TlFeS2 (space group C2/m, No. 12), (100) surface, 5.0 Å thick / r2SCAN+rVV10 (remark: doubtful) / surface energy γ: 0.18 J/m²
SrGaBi (space group Pnma), (100) surface, 12.5 Å film / rev-vdW-DF2 (remark: doubtful: it includes the strain energy of another functional's geometry) / surface energy γ: 0.70 J/m²
Zr4Ag (space group I4/m, No. 87), (110) surface, 15.1 Å thick / TM (remark: doubtful: it includes the strain energy of another functional's geometry) / surface energy γ: 2.46 J/m²
HfSb2 (space group Pnnm, No. 58), (010) surface, 18.7 Å thick / r²SCAN / surface energy γ: 0.86 J/m²